First-principles data

mBJ gives the Mo_{Nb} defect in yttrium niobate (YNbO4) (space group P2/c, monoclinic) (on 1 of 4 sublattice sites) a total magnetization of the cell of 1 Bohr magnetons and a maximum local spin moment of 0.810 Bohr magnetons.
GGA-PBE gives the V_{In}^{×} defect in MgInAlO4 (space group R3m, rhombohedral) (28 atoms per supercell) a total magnetization of the cell of 3 Bohr magnetons and a maximum local spin moment of 0.508 Bohr magnetons.
r2SCAN+D3(BJ)-ATM gives N substituting for O (site 3 of 3) in GeSi3O8 (space group Cmmm) (1 in 32) a total magnetization of the cell of 1 Bohr magnetons and a maximum local spin moment of 0.609 Bohr magnetons.
GGA-PBE predicts that the As_{S} defect in manganese(II) sulfide (MnS) (space group R-3m, rhombohedral) (on 1 of 14 sublattice sites) (remark: doubtful) has a total magnetization of the cell of 0.001 Bohr magnetons and a maximum local spin moment of 4.059 Bohr magnetons.
r²SCAN predicts that the Zn_{Al} defect in ScAlIn2O6 (space group R3, rhombohedral) (on 1 of 4 sublattice sites) has a total magnetization of the cell of 1 Bohr magnetons and a maximum local spin moment of 0.124 Bohr magnetons.
vdW-DF predicts that N substituting for O (3-fold site) in K3NbO8 (space group I-42m) (1 in 16) has a total magnetization of the cell of 1 Bohr magnetons and a maximum local spin moment of 0.680 Bohr magnetons.
GGA-PBE gives the W_{Se}^{×} defect in ordered W0.5Mo0.5SeS (space group P-6m2, hexagonal) (24 atoms per supercell) a total magnetization of the cell of 2 Bohr magnetons and a maximum local spin moment of 1.339 Bohr magnetons.
r²SCAN predicts that the Cd_{In} defect (site 2 of 2) in ordered In2S2.5Se0.5 (space group C2, monoclinic) (on 1 of 16 sublattice sites) has a total magnetization of the cell of 1 Bohr magnetons and a maximum local spin moment of 0.137 Bohr magnetons.
optB88-vdW predicts that the Te_{Cl} defect in lithium tetrachlorozincate (Li2ZnCl4) (space group I41/amd, tetragonal) (on 1 of 16 sublattice sites) (remark: doubtful) has a total magnetization of the cell of 0.460 Bohr magnetons and a maximum local spin moment of 0.336 Bohr magnetons.
r²SCAN predicts that the H_{i}^{×} defect in α-calcium fluoride (24 atoms per supercell) has a total magnetization of the cell of 1 Bohr magnetons.
LDA predicts that the V_{N}^{×} defect (site 1 of 3) in GaAl5N6 (space group P31m, trigonal) (36 atoms per supercell) (remark: doubtful: the moment doesn't fit the electron count, so bands are partly filled on this k-mesh) has a total magnetization of the cell of 0.556 Bohr magnetons and a maximum local spin moment of 0.136 Bohr magnetons.
TPSS gives the V_{Mn}^{×} defect in K2NiF4-type Sr2MnO4 (28 atoms per supercell) (remark: doubtful) a total magnetization of the cell of 0.445 Bohr magnetons and a maximum local spin moment of 2.363 Bohr magnetons.
RPBE+U gives the Bi_{Sn} defect (6-fold site) in shandite-type Co3Sn2S2 (on 1 of 8 sublattice sites) a total magnetization of the cell of 13.01 Bohr magnetons and a maximum local spin moment of 1.406 Bohr magnetons.
GGA-PBEsol gives the Ru_{Te}^{×} defect in ruthenium ditelluride (RuTe2) (space group Pa-3, cubic) (24 atoms per supercell) a total magnetization of the cell of 1.926 Bohr magnetons and a maximum local spin moment of 0.902 Bohr magnetons.
r²SCAN gives the V_{N}^{×} defect (site 6 of 6) in GaAl2N3 (space group Cm, monoclinic) (24 atoms per supercell) (remark: doubtful: the moment doesn't fit the electron count, so bands are partly filled on this k-mesh) a total magnetization of the cell of 0.625 Bohr magnetons and a maximum local spin moment of 0.076 Bohr magnetons.
rev-vdW-DF2 gives Nb substituting for Mo (site 2 of 4) in MoSeTe (space group P3m1) (8.33% Nb) (remark: doubtful) a total magnetization of the cell of 0.301 Bohr magnetons and a maximum local spin moment of 0.083 Bohr magnetons.